First-principles data

CuF₂Li₃O₂ (Cmmm, #65)
functional: r2SCAN meta-GGA
closest Cu–O contact distance: 1.83 Å
closest Li–F contact distance: 1.97 Å

AlBr₄HgK (Imma, #74)
functional: r2SCAN+rVV10
theoretical E_g^dir: 2.98 eV
theoretical band gap including spin-orbit coupling: 2.53 eV